formula	space group	theory	electronic permittivity by r2SCAN
SrCs2Br2Cl2	I212121	r2SCAN	2.76
CaIn2S4	R-3m	r2SCAN	5.25
Na5VO4F2	P21	r2SCAN	2.32
Cs2HfO3	Cmcm	r2SCAN	3.33
PdCs2As2	Cmcm	r2SCAN	6.91
Rb2LuIO6	Fm-3m	r2SCAN	3.70
half-Heusler LiMgP	F-43m	r2SCAN	6.18
Rb4SnCl6	R-3c	r2SCAN	2.79
KAgC2O5	P1	r2SCAN	2.66
Ca2SiO4	P-3m1	r2SCAN	3.11
NiSrF6	R-3m	r2SCAN	3.04
PtK2S2	Immm	r2SCAN	5.02